Simulation summary

Compound & Symmetry & Case & Functional & Remark & Initial-state contribution to the Ti 2p core-level shift relative to the perfect crystal [eV] \\
\hline
tetragonal SrTiO$_{3}$ & I4/mcm, No. 140 & substitutional gold on the titanium site (Au$_{Ti}$), charge -3, atom: Ti with 6 O at 1.75 to 2.10 Å, 4.6 Å from the defect & r2SCAN ΔSCF & such values missed their lab check, which had only other elements & -0.73 \\